Calculations on TiRuRhZn in P4mm with r2SCAN yield an energy of formation of -0.64 eV/atom.
Calculations on RhNi$_{2}$Co$_{2}$ in C2/m, monoclinic with r2SCAN yield a log moment slope with log volume of 0.52 and a hydrostatic bulk modulus of 225 GPa.
Calculations on La2Ag2Zn3 in C2/m with r2SCAN yield an interband ε2 (0.5 eV) of 92, an interband ε2 (0.75 eV) of 76, an interband ε2 (1 eV) of 54, an interband ε2 (1.25 eV) of 34, an interband ε2 (1.5 eV) of 27 and an interband ε2 (2 eV) of 14.
With r2SCAN, we obtain for La2Pt4Al3Sn in P-4m2 a states at Fermi level with spin-orbit coupling of 0.55 per eV per atom.
Calculations on Hf$_{3}$PbNa$_{2}$O$_{8}$ in R3m, rhombohedral with r2SCAN shifted to the HSE06 gap yield a refractive index at 589 nm (across c) of 2.02 and a refractive index at 589 nm (along c) of 1.90.
Calculations on Y3Pd2Zn4 in C2/m with r2SCAN yield a bulk modulus of 80 GPa.
With r2SCAN, we obtain for Mg$_{6}$SrBa in Amm2, orthorhombic an interband ε2 (3 eV) of 4.6 and an interband ε2 (5 eV) of 1.9.
With r2SCAN, we obtain for Y$_{4}$GeSe$_{3}$ in Cmmm, orthorhombic a band centre from the Fermi level (filled shells, Se 4p) of -4.96 eV.
With r2SCAN+rVV10, we obtain for DyPSeS3 in P-1 an electron mass (at 20° from [110]) of 0.59 m_e, an electron mass (at 26° from [1−1−1]) of 0.87 m_e and an electron mass (at 21° from c) of 3.8 m_e.
Calculations on AgGdBaTe$_{2}$Se in Cmcm, orthorhombic with r2SCAN+rVV10 yield a mean electron mass of 0.58 m_e.
With r2SCAN+rVV10, we obtain for BaIn2Bi in P4/mmm an energy of formation of -0.49 eV/atom.
Calculations on AlBa$_{2}$TeO$_{6}$ in R$\bar{3}$m, rhombohedral with r2SCAN yield a field gradient Vzz (Al) of 1.68 ×10²¹ V/m², a field gradient's asymmetry (Al) of 0.00, a quadrupole coupling size (Al) of 5.94 MHz and a highest NQR line (Al) of 1.78 MHz.
Calculations on UScKSe$_{5}$ in Cmcm, orthorhombic with r2SCAN+rVV10 yield a nearest neighbours (Se–Se) of 2.37 Å, a nearest neighbours (Sc–Se) of 2.68 Å, a nearest neighbours (U–Se) of 2.89 Å and a nearest neighbours (K–Se) of 3.36 Å.
Calculations on Cu$_{3}$FeHf$_{4}$ in Pmmm, orthorhombic with r2SCAN yield a log moment slope with log volume of 2.14 and a hydrostatic bulk modulus of 137 GPa.
Calculations on NiHfB$_{3}$ in Cmcm, orthorhombic with r2SCAN yield a nearest neighbours (B–B) of 1.78 Å, a nearest neighbours (Ni–B) of 2.03 Å and a nearest neighbours (Hf–B) of 2.46 Å.
With r2SCAN, we obtain for InZn$_{2}$RhSc$_{4}$ in R$\bar{3}$m, rhombohedral an absorption of a small sphere in water (400 to 700 nm) of 17 μm²/μm³ and an absorption of a small sphere in water (700 to 1350 nm) of 7.7 μm²/μm³.
Calculations on Rh$_{4}$MgBa$_{2}$Sb$_{3}$ in P$\bar{4}$m2, tetragonal with r2SCAN yield a net spin moment (with spin-orbit coupling) of 0.75 μB per formula unit.
Calculations on Zr6GeAs3P2 in C2/m with r2SCAN yield a colour CIELAB (L*) of 73, a colour CIELAB (a*) of 2, a colour CIELAB (b*) of -1 and a colour CIELAB (C*) of 2.
Calculations on Pt$_{6}$LaCa$_{5}$ in Cmmm, orthorhombic with r2SCAN yield a states at the Fermi level of 0.21 per eV per atom.
With r2SCAN, we obtain for Ru$_{4}$MnTa$_{3}$ in Pmmm, orthorhombic an electrons per atom (filled shells, Ta 5d) of 3.8, a band centre from the Fermi level (filled shells, Ta 5d) of -3.84 eV, an electrons per atom (filled shells, Mn 3d) of 5.5, a band centre from the Fermi level (filled shells, Mn 3d) of -3.17 eV, an electrons per atom (filled shells, Ru 4d) of 7.4 and a band centre from the Fermi level (filled shells, Ru 4d) of -3.51 eV.
With r2SCAN+U+rVV10, we obtain for CaCo$_{4}$Te$_{4}$O$_{12}$Cl$_{2}$ in C2/c, monoclinic a mean Bader basin volume (Ca) of 11.3 Å³, a mean Bader basin volume (Co) of 9.7 Å³, a mean Bader basin volume (Te) of 21.0 Å³, a mean Bader basin volume (Cl) of 30.1 Å³ and a mean Bader basin volume (O) of 13.5 Å³.
With r2SCAN, we obtain for Bi$_{3}$Zn$_{3}$Zr$_{10}$ in P$\bar{6}$2m, hexagonal a nearest neighbours (Zr–Zr) of 2.73 Å, a nearest neighbours (Zr–Zn) of 2.84 Å and a nearest neighbours (Zr–Bi) of 2.91 Å.
With r2SCAN + SOC, we obtain for Ca$_{10}$P$_{6}$O$_{24}$S in P$\bar{3}$, trigonal a valence spin splitting of 0.00 meV, a valence spin splitting coefficient α of 0.00 eV Å, a conduction spin splitting of 0.00 meV and a conduction spin splitting coefficient α of 0.00 eV Å.
Calculations on Al$_{5}$Mn in P6$_{3}$22, hexagonal with r2SCAN yield a nearest neighbours (Al–Al) of 2.74 Å and a nearest neighbours (Mn–Al) of 2.74 Å.
With r2SCAN, we obtain for Zn2Ti3O8 in P63mc a calculated band gap of 2.73 eV.
With r2SCAN, we obtain for Fe2Co2Ni2GaAl in P-4m2 a resistivity times mean free path along worst axis of 11.3 ×10⁻¹⁶ Ω m² and a spin polarisation of current of 88 %.
With r2SCAN+rVV10, we obtain for HfIn$_{3}$Y$_{3}$Te$_{8}$ in R$\bar{3}$m, rhombohedral a states at the Fermi level of 0.054 per eV per atom.
Calculations on CuSc$_{2}$Si$_{3}$ in Fmmm, orthorhombic with r2SCAN yield an absorption of a small sphere in water (400 to 700 nm) of 14 μm²/μm³ and an absorption of a small sphere in water (700 to 1350 nm) of 4.7 μm²/μm³.
Calculations on Au$_{2}$PtFe in P4mm, tetragonal with r2SCAN yield a net moment of 0.89 μB/atom.
Calculations on C$_{11}$H$_{12}$Cl$_{2}$N$_{2}$S$_{2}$ in Fdd2, orthorhombic with r2SCAN+rVV10 yield a field gradient Vzz (N) of 2.29 ×10²¹ V/m², a field gradient's asymmetry (N) of 0.50, a quadrupole coupling size (N) of 1.13 MHz, a highest NQR line (N) of 0.989 MHz, a field gradient Vzz (S) of -20.6 ×10²¹ V/m² and a field gradient's asymmetry (S) of 0.90.
With r2SCAN+rVV10, we obtain for NaGaTeSe in Cc an energy above hull of 16 meV/atom, a cohesive energy of 3.18 eV/atom, a density of 4.33 g/cm³ and a formation energy with spin-orbit coupling of -0.837 eV/atom.
Calculations on Ni$_{5}$MgAs$_{2}$ in Immm, orthorhombic with r2SCAN yield a volume of 13.2 Å³/atom.